First-principles data

Sr-W co-doped m-Hf₀.₅Zr₀.₅O₂ (P21/c), 3.12 cat% Sr and 3.12 cat% W, fully relaxed, single Hf₁₅Zr₁₅SrWO₆₄ SQS by r²SCAN+rVV10 (remark: not checked against measurements) → energy relative to the polar Pca21 phase -29.2 meV per formula unit
Ge+Ce co-substituted Hf₀.₅Zr₀.₅O₂ with the tetragonal P42/nmc structure (cation-site fractions: 6.25% Ge, 6.25% Ce), fully relaxed, single Hf₁₄Zr₁₄Ge₂Ce₂O₆₄ SQS by PBEsol (remark: the same calculation in r2SCAN+rVV10 missed its lab check) → energy relative to the polar Pca21 phase -33.7 meV per formula unit
monoclinic P21/c HfO₂ with 12.5% cation-site Ho doping and 3.12% of O sites vacant for charge compensation, fully relaxed, single Hf₂₈Ho₄O₆₂ SQS by LDA (remark: not checked against measurements) → energy relative to the polar Pca21 phase -21.4 meV per formula unit
tetragonal (P42/nmc) HfO2 with Sr on 3.12% of the cation sites, compensating vacancies on 1.56% of the O sites and uncompensated vacancies on 1.56% of the O sites, stress-free, one quasi-random Hf31SrO62 cell by LDA (remark: the same calculation in r2SCAN+rVV10 missed its lab check; the tetragonal cell is distorted, and is tetragonal only on average) → energy relative to the polar Pca21 phase 36.4 meV per formula unit
antipolar orthorhombic (Pbca) HfO2 with Mg on 3.12% of the cation sites and W on 3.12% of the cation sites, stress-free, one quasi-random Hf30MgWO64 cell by LDA (remark: not checked against measurements) → energy relative to the polar Pca21 phase -18.8 meV per formula unit
Zn+W co-substituted ZrO₂ with the tetragonal P42/nmc structure (cation-site fractions: 3.12% Zn, 3.12% W), fully relaxed, single Zr₃₀ZnWO₆₄ SQS by r2SCAN (remark: the same calculation in r2SCAN+rVV10 missed its lab check) → energy relative to the polar Pca21 phase 11.7 meV per formula unit
tetragonal (P42/nmc) HfO2 with Mg on 3.12% of the cation sites, compensating vacancies on 1.56% of the O sites and uncompensated vacancies on 1.56% of the O sites, stress-free, one quasi-random Hf31MgO62 cell by PBEsol (remark: the same calculation in r2SCAN+rVV10 missed its lab check; the tetragonal cell is distorted, and is tetragonal only on average) → energy relative to the polar Pca21 phase 52.4 meV per formula unit
Sr-Ta co-doped m-HfO₂ (P21/c), 3.12 cat% Sr and 6.25 cat% Ta, fully relaxed, single Hf₂₉Ta₂SrO₆₄ SQS by LDA (remark: not checked against measurements) → energy relative to the polar Pca21 phase -43.4 meV per formula unit
monoclinic P21/c Hf₀.₇₅Zr₀.₂₅O₂ with 6.25% cation-site Gd doping and 1.56% of O sites vacant for charge compensation, fully relaxed, single Hf₂₃Zr₇Gd₂O₆₃ SQS by r²SCAN+rVV10 (remark: not checked against measurements) → energy relative to the polar Pca21 phase -28.0 meV per formula unit
Sc/Mo-codoped HfO₂ in the antipolar Pbca phase, 6.25 cation% Sc and 3.12 cation% Mo, fully relaxed, single Hf₂₉Sc₂MoO₆₄ SQS by LDA (remark: not checked against measurements) → energy relative to the polar Pca21 phase -16.4 meV per formula unit
monoclinic (P21/c) Hf0.5Zr0.5O2 with Sc on 6.25% of the cation sites and H on 3.12% of the anion sites, stress-free, one quasi-random Hf15Zr15Sc2O62H2 cell by r²SCAN+rVV10 (remark: not checked against measurements) → energy relative to the polar Pca21 phase -43.4 meV per formula unit
ZrO₂:Gd,F (antipolar Pbca, Gd = 12.5% of cations, F = 6.25% of anions), fully relaxed, single Zr₂₈Gd₄O₆₀F₄ SQS by PBEsol (remark: not checked against measurements) → energy relative to the polar Pca21 phase -8.2 meV per formula unit
tetragonal P42/nmc ZrO₂ with Tb substituting 12.5% of the cation sites and charge-compensating vacancies on 3.12% of the O sites, fully relaxed, single Zr₂₈Tb₄O₆₂ SQS by r2SCAN (remark: the same calculation in r2SCAN+rVV10 missed its lab check; a more distorted form of the stress-free polar phase is lower) → energy relative to the polar Pca21 phase -44.5 meV per formula unit
Ga-P co-doped m-Hf₀.₅Zr₀.₅O₂ (P21/c), 6.25 cat% Ga and 6.25 cat% P, fully relaxed, single Hf₁₄Zr₁₄Ga₂P₂O₆₄ SQS by HSE06 on r²SCAN+rVV10 geometries (remark: not checked against measurements) → energy relative to the polar Pca21 phase -75.5 meV per formula unit
tetragonal P42/nmc phase of Hf₀.₅Zr₀.₅O₂ with Sr on 3.12% of the cation sublattice, 1.56% of O sites vacant for charge compensation and a further 1.56% vacant without compensation, fully relaxed, single Zr₁₆Hf₁₅SrO₆₂ SQS by HSE06 on r²SCAN+rVV10 geometries (remark: the same calculation in r2SCAN+rVV10 missed its lab check; the tetragonal cell is distorted, and is tetragonal only on average) → energy relative to the polar Pca21 phase 22.2 meV per formula unit
Y-P co-doped m-HfO₂ (P21/c), 3.12 cat% Y and 3.12 cat% P, fully relaxed, single Hf₃₀YPO₆₄ SQS by PBEsol (remark: not checked against measurements) → energy relative to the polar Pca21 phase -54.5 meV per formula unit